[MACE-MPA-0 (machine-learned potential)] NbFeCoSi (space group F-43m): formation energy per atom = -0.37 eV/atom
[vdW-DF2] ScGa₄AlSb₆ (space group P3m1): formation energy per atom = -0.26 eV/atom